First-principles data

formula	system	method	remark	segregation energy from a substitutional site in bulk Ru (negative if bound) [eV]
Si at the [1-210](20-21) STGB in hcp Ru (tilt axis [1-210], boundary plane (20-21))	substituting for Ru 2.2 Å from the boundary plane, one solute atom per 0.72 nm²	r²SCAN	this method missed its lab check	-0.25